DFT results

Formula & Space group & Method & Result \\
\hline
Y3SbS & Cmcm & r2SCAN+rVV10 & number of 3p electrons per sulfur atom in filled states 4.5; centre of gravity of the occupied S 3p states with respect to the Fermi energy -5.35 eV \\
thallium copper fluoride Tl$_{2}$CuF$_{4}$ & I4/mmm & r2SCAN+U & number of 6s electrons per thallium atom in filled states 1.8; normalized first moment of the occupied Tl 6s projected density of states about the VBM -2.73 eV; number of 6p electrons per thallium atom in filled states 0.5; normalized first moment of the occupied Tl 6p projected density of states about the VBM -3.57 eV; number of 3d electrons per copper atom in filled states 9.1; normalized first moment of the occupied Cu 3d projected density of states about the VBM -3.39 eV \\
Y4GaSb & C2/c & r2SCAN & number of 4d electrons per yttrium atom in filled states 2.0; centre of gravity of the occupied Y 4d states with respect to the Fermi energy -1.57 eV; number of 4s electrons per gallium atom in filled states 1.1; centre of gravity of the occupied Ga 4s states with respect to the Fermi energy -6.29 eV; number of 4p electrons per gallium atom in filled states 2.5; centre of gravity of the occupied Ga 4p states with respect to the Fermi energy -1.73 eV \\
CeNdGeCl$_{2}$ & P3m1 & r2SCAN+rVV10 & number of 5d electrons per cerium atom in filled states 1.8; normalized first moment of the occupied Ce 5d projected density of states about the VBM -2.86 eV; number of 4f electrons per cerium atom in filled states 1.2; normalized first moment of the occupied Ce 4f projected density of states about the VBM -0.11 eV; number of 5d electrons per neodymium atom in filled states 1.8; normalized first moment of the occupied Nd 5d projected density of states about the VBM -2.68 eV \\